DFT results

Cd6SeSTe4 [#5] | PET-OMAD-S (machine-learned potential) | compression modulus: 50 GPa
WMoAl2 [Pmmm] | optPBE-vdW | D(E) averaged from about 0.2 eV below to about 0.2 eV above E$_{F}$: 0.661 states/eV per atom